First-principles data

The reaction O-Al(NMe2)2* + H2O → O-Al(NMe2)(OH)* + HNMe2 (co-reactant's ligand exchange; following O-H* + Al(NMe2)3 → O-Al(NMe2)2* + HNMe2; the grafted Al is bonded to one O and one OH of the surface) on α-cristobalite SiO2(101) surface with 4.9 single silanol groups/nm² (cell area 1.63 nm²) was studied in r2SCAN+rVV10 (remark: this method missed its lab check on barriers; a barrierless path may exist), where its transition-state energy above the adsorbed reactants equals 0.01 eV, its saddle-point energy relative to the reactant asymptote equals -0.85 eV and its back-reaction barrier from the surface-bound products equals 0.96 eV.